Calculated properties

r²SCAN predicts that tetragonal MnCu3 (I4/mmm) has a shear modulus of elasticity of 60.8 GPa, a Young modulus of 159 GPa, a Poisson ratio of 0.30, a ρ of 8.25 g/cm^3, a bulk modulus −V(∂P/∂V) of 135 GPa and an elastic anisotropy index Aᵁ of 1.5.